When InAl2P2As in I-4m2 is calculated with r²SCAN, the energy of formation is -0.6 eV/atom.

When CaZnAl2 in R-3m is calculated with PET-OMAD-S (machine-learned potential), the energy of formation is -0.2 eV/atom.

When B2Al4AsSb5 in P3m1 is calculated with HSE, the energy of formation is 0.0 eV/atom.

When BiTaS4 in I4_1/a is calculated with r²SCAN, the energy of formation is -0.7 eV/atom.

When CsLiCd3O4 in Cm is calculated with LDA (remark: doubtful: it includes the strain energy of another functional's geometry), the energy of formation is -1.4 eV/atom.

We ran WC on In2CS in I-42d and found that its energy of formation is 0.1 eV/atom.

We ran LDA on Cs2CaTe2 in Ibam (remark: doubtful: it includes the strain energy of another functional's geometry) and found that its energy of formation is -1.2 eV/atom.

When Lu2BiPO8 in C2 is calculated with SevenNet-0 (machine-learned potential), the energy of formation is -2.5 eV/atom.

We ran r²SCAN on Hf3ZrNb2N6 in P-6m2 and found that its energy of formation is -1.7 eV/atom.

We ran HSE on Mg4ZnO5 in I4/m and found that its energy of formation is -2.5 eV/atom.

We ran LDA on AgAlS2 in Pna2_1 and found that its energy of formation is -0.9 eV/atom.

When InGa2Al2P3Sb2 in Cm is calculated with GGA-PBEsol, the energy of formation is -0.3 eV/atom.

When AgZn2AlSe4 in I-42m is calculated with PET-MAD-S 1.6 (machine-learned potential), the energy of formation is -0.8 eV/atom.

We ran OFR2 on Sn4S5Se3 in Pm (remark: doubtful: it includes the strain energy of another functional's geometry) and found that its energy of formation is -0.5 eV/atom.

We ran r2SCAN-L on CsK2TlF4 in Cm and found that its energy of formation is -2.5 eV/atom.

When PtAg5 in P-6m2 is calculated with GGA-PBEsol, the energy of formation is 0.0 eV/atom.